DFT results

## hydroxylated α-cristobalite SiO2(101) (4.9 OH/nm², single silanols), etch step (*O)Si(OH)3 + HCOOH(g) → *OH + Si(OCHO)(OH)3(g) (HCOOH breaking the last Si-O back bond; once the site has reacted with 2 H2O), simulation cell of 1.63 nm²
HSE06-D3(BJ)//r2SCAN+rVV10 results
remark: not checked against measurements
energy change on adsorption of the intact reactant (negative if bound): -0.87 eV
E_rxn (non-interacting products minus non-interacting reactants): 0.90 eV
reaction energy E_rxn (separated reactants to separated products, best of the sites sampled): 0.80 eV
ΔE (separated reactants → adsorbed products): -0.31 eV
desorption energy of the gas-phase product: 1.22 eV

## bare W(110), reaction Hf(NEtMe)4 → Hf(NEtMe)3* + NEtMe* (Hf(NEtMe)4 = tetrakis(ethylmethylamido)hafnium), 1.13 nm² cell
rev-vdW-DF2//r2SCAN+rVV10 results
remark: r2SCAN+rVV10 missed its lab check on barriers; crowded by its periodic images
activation energy from the adsorbed state: 0.53 eV
E_TS relative to the separated reactants: -2.70 eV

## Al-doped InGaZnO4 (R3m, 11.1% of Zn sites substituted, 1.4×10²¹ cm⁻³), ordered uncharged dopants in a crystal with separate gallium and zinc layers, r2SCAN-optimized lattice of the undoped material, spin-orbit effects ignored
r2SCAN meta-GGA results
remark: not checked against measurements
ΔE_VBM (doped minus undoped, host cores aligned): -0.142 eV
Bloch spectral weight of the VB edge: 77 %
percentage contribution of aluminum to the valence band maximum (VBM): 0.1 %
ΔE_CBM (doped minus undoped, host cores aligned): -0.048 eV
band-unfolding weight of the CBM state: 100 %
Al share of the CB edge: 0.7 %

## the reaction COH* → OH* + C* on Al-terminated RuAl(100)
harmonic transition-state theory on RPBE//rev-vdW-DF2 results
log10 of the rate constant of the forward reaction in s⁻¹ at 200 °C: 12.9
log10 of the rate constant of the forward reaction in s⁻¹ at 300 °C: 12.9
log10 of the rate constant of the forward reaction in s⁻¹ at 400 °C: 12.9
log10(k_rev/s⁻¹) at 300 °C, per site at unit coverages: -1.4

## native oxide of tungsten, modeled as amorphous WO3 with 4.1 OH per nm², reaction C4H9S* → C4H8 + S* + H* at a full inhibitor layer of butanethiol (bound by BuSH + OH* → C4H9S* + H2O; 4.1 per nm²), A = 1.46 nm² per cell
optB88-vdW//r2SCAN+rVV10 results
remark: r2SCAN+rVV10 missed its lab check on layers' densities and losses; one patch of a glass that a learned potential made
activation barrier: 1.70 eV
reaction energy excluding product desorption: 0.87 eV
energy change of reaction, with the gaseous product released from the surface: 1.55 eV
by-product desorption energy: 0.68 eV

## w-ZnO with 4.17% Sc and 2.08% compensating vacancies on the cation sublattice, stress-free, single Zn45Sc2O48 special quasirandom structure, lowest-barrier path found without constraints for polarization reversal in 48 formula units
HSE06 on r2SCAN+rVV10 geometries results
theoretical VBM–CBM gap (at the transition state): 2.64 eV

## NiAl (nickel monoaluminide) (space group Pm-3m), vacancy-assisted silver migration, replacing aluminum, paired with a vacancy on the Al sublattice, rich limits from elemental solids or vacancy formation energy falling to zero, secondary compounds ignored
r2SCAN meta-GGA results
remark: this method missed its lab check; diffusion in real samples may be far faster
activation energy of diffusion with equilibrium vacancies, Ni-rich: 3.00 eV
activation energy of diffusion with equilibrium vacancies, Al-rich: 4.06 eV

## Mo (molybdenum) (space group Im-3m), shear plane (123), shear direction [-1-11], remaining stresses zero
r2SCAN meta-GGA results
relative volume change at 1.4% shear strain: 0.0 %
relative volume change at 3.5% shear strain: 0.1 %
relative volume change at 7% shear strain: 0.2 %
relative volume change at 10.5% shear strain: 0.5 %
relative volume change at 14% shear strain: 0.8 %
relative volume change at 17.5% shear strain: 1.1 %

## hydroxylated bixbyite Y2O3(111) surface with 3.1 bridging OH groups per nm², C atom (in C6H6N; bonded to H and 2 C; C-C 1.39 to 1.40 Å) of the adsorbed product of the step OH* + aniline → NHPh* + H2O, θ = 0.52 nm⁻²
r2SCAN ΔSCF on r2SCAN+rVV10 geometries results
remark: not checked against measurements; the product may have lower forms
core-level C 1s binding-energy shift (relative to C bonded to H and 2 C in gaseous aniline, 1.39 and 1.40 Å from its heavy neighbours): -1.48 eV
initial-state part of the C 1s shift (relative to C bonded to H and 2 C in gaseous aniline, 1.39 and 1.40 Å from its heavy neighbours): -0.22 eV
final-state (screening) part of the C 1s shift (relative to C bonded to H and 2 C in gaseous aniline, 1.39 and 1.40 Å from its heavy neighbours): -1.26 eV

## gas-phase reaction TaCl5 + NH3 → TaCl4(NH2) + HCl
ωB97M(2)//PBE0-D3(BJ) results
remark: not checked against measurements; the barrier from the reactants' complex may be much higher
enthalpy of activation at 298 K (one step, relative to separated reactants): 23.3 kJ/mol

## amorphous In-Ga-Zn-O (In:Ga:Zn = 3:1:2), O atom (bonded to 2 Ga and 2 Zn at 1.87 to 2.14 Å), pristine, quenched model 5
r2SCAN meta-GGA results
remark: such values missed their lab check; a learned potential made the glass
¹⁷O C_Q: 3.40 MHz
quadrupolar asymmetry: 0.67

## single hafnium adatom on suspended monolayer ZrS2 (1T polytype) without defects, at the relaxed adatom position
r2SCAN+rVV10 results
Q_B(Hf): 1.56 e
Hirshfeld-partitioned spin magnetization on Hf: 0.14 μ_B
total spin moment M_tot: 2 μ_B
nearest-neighbour Hf–S distance: 2.37 angstrom
nearest-neighbour Hf–Zr distance: 3.22 angstrom